Calculated properties

We ran r²SCAN on Y2Pt3Si [P21/m, no. 11] and found that its net magnetization is 0.00 μ_B/atom.

When NiMnS2 [R-3m, no. 166] is calculated with r²SCAN, the net magnetization is 1.25 μ_B/atom.

We ran GGA-PBE on LaScIr [P4/nmm, no. 129] and found that its net magnetization is 0.00 μ_B/atom.

We ran r2SCAN+U+rVV10 on InCrF3 [P3121, no. 152] and found that its net magnetization is 0.80 μ_B/atom.

When MoO(OH) [P21, no. 4] is calculated with HSE, the net magnetization is 0.00 μ_B/atom.

We ran r2SCAN+rVV10 on AlSBr [P3m1] and found that its net magnetization is 0.00 μ_B/atom.

When La3Ti2N5I2 [I4/mmm, no. 139] is calculated with r2SCANh, the net magnetization is 0.00 μ_B/atom.

We ran r²SCAN on Tl(PF6)Ar2 [P-3m1, no. 164] and found that its net magnetization is 0.00 μ_B/atom.

We ran r²SCAN on Ti2MoAu [Fm-3m, no. 225] and found that its net magnetization is 0.00 μ_B/atom.

We ran r²SCAN on SrPbFe2O5 [P4/mmm, no. 123] and found that its net magnetization is 0.00 μ_B/atom.

We ran GGA-PBE on A15 Nb3Au and found that its net magnetization is 0.00 μ_B/atom.

When Li2HfI6 [C2] is calculated with r2SCAN+rVV10, the net magnetization is 0.00 μ_B/atom.

We ran r²SCAN on PbFCl-type BaIF and found that its net magnetization is 0.00 μ_B/atom.

When CsNa2AuS2 [Pnnm] is calculated with HSE, the net magnetization is 0.00 μ_B/atom.

We ran r²SCAN on Ba2IrH5 [Cc, no. 9] and found that its net magnetization is 0.00 μ_B/atom.

When Li2InO2F [Pmmn, no. 59] is calculated with r²SCAN, the net magnetization is 0.00 μ_B/atom.